Computed values

(110) TaIrZn2 surface [F-43m], film 6.5 angstroms in thickness; DFT-HSE06; work function φ: 4.60 eV
(100) Ta2Mo surface [C2/m], film 12.0 angstroms in thickness; HSEsol; work function φ: 4.00 eV
Ca6AuSb2 [P-62m], (10-10) surface, 7.1 Å film; DFT-r2SCAN; work function φ: 2.87 eV
HfTiAuN [Cmcm], (001) surface, 8.6 Å film; TM; work function φ: 3.94 eV
RhSn2, (101) slab, approximately 11 Å thick, with Ge on the outermost Sn sites; HSEsol; work function φ: 4.61 eV
(100) Sc5HfN4 surface [C2/m], film 6.7 angstroms in thickness; DFT-r2SCAN; work function φ: 2.64 eV
La2Ni2Ga [C2/c], (010) surface, 5.5 Å film; EV93; work function φ: 2.28 eV
BaPt2Zn4, (100) slab, thickness ≈ 8 Å, indices referred to the ordered cell; DFT-r2SCAN; work function φ: 3.85 eV
VSnS4 [Imma], (110) surface, 4.9 Å film; DFT-r2SCAN; work function φ: 5.51 eV
AgCu [P4/mmm], (110) surface, 8.2 Å film; r²SCAN+D4; work function φ: 4.37 eV
V2W7 [P-3m1], (10-10) surface, 11.4 Å film; DFT-PBEsol; work function φ: 4.24 eV
V2Pd [P4/nmm], (100) surface, 5.9 Å film; r²SCAN+D3(BJ) (remark: doubtful); work function φ: 3.92 eV
(10-11) Ti2Cr2C3 surface [R-3m], film 10.1 angstroms in thickness; DFT-PBEsol; work function φ: 4.47 eV
(11-20) AgCrTe2 surface [R-3m], film 7.9 angstroms in thickness; DFT (LDA); work function φ: 5.12 eV
(010) Au3GaSn surface [P21/m], film 4.2 angstroms in thickness; WC; work function φ: 4.42 eV
(110) ScZrPtPd surface [F-43m], film 7.0 angstroms in thickness; r²SCAN+SOC; work function φ: 3.64 eV
TiMo2 [I4/mmm], (110) surface, 4.4 Å film; r²SCAN+SOC; work function φ: 4.49 eV
(110) Sc3Au2Cu surface [P4/mmm], film 9.4 angstroms in thickness; BLYP; work function φ: 2.71 eV
Y2Sb [P4/nmm], (100) surface, 11.0 Å film; HISS+SOC; work function φ: 3.33 eV
(001) Rh4InSn6 surface [I-42m], film 14.5 angstroms in thickness; MS1; work function φ: 4.62 eV
(10-10) AgMnSe2 surface [P-3m1], film 13.0 angstroms in thickness; r²SCAN+rVV10; work function φ: 5.51 eV
(11-20) SrAg2Zn surface [R-3m], film 6.8 angstroms in thickness; DFT-PBEsol; work function φ: 3.58 eV
Fe2Mo [P63/mmc], (10-10) surface, 4.0 Å film; DFT-HSE06 (remark: doubtful); work function φ: 4.18 eV
Mo4BSi [P4/mcc], (101) surface, 7.4 Å film; DFT-PBEsol; work function φ: 4.36 eV
(110) AgAl3 surface [P4/nmm], film 6.1 angstroms in thickness; optB86b-vdW; work function φ: 4.56 eV
(10-10) MgYSc2Zn4 surface [R-3m], film 5.4 angstroms in thickness; DFT-HSE06; work function φ: 3.31 eV
(10-10) HfAuAl surface [P-62m], film 11.7 angstroms in thickness; DFT-HSE06; work function φ: 3.92 eV
ScRhCuAl [F-43m], (110) surface, 13.1 Å film; DFT-PBEsol; work function φ: 3.98 eV
RhPtGe2 [Pmn21], (010) surface, 11.1 Å film; HSE03; work function φ: 4.73 eV
(110) MgTaPt2 surface [P4/mmm], film 8.1 angstroms in thickness; HISS+SOC; work function φ: 4.59 eV
Ta4W, (100) slab, roughly 7 Å in thickness, a {210} face of the cubic parent, outermost tantalum substituted with niobium; DFT-HSE06; work function φ: 3.97 eV
(101) Ca2Rh surface [I4/mcm], film 4.6 angstroms in thickness; DFT-r2SCAN; work function φ: 2.86 eV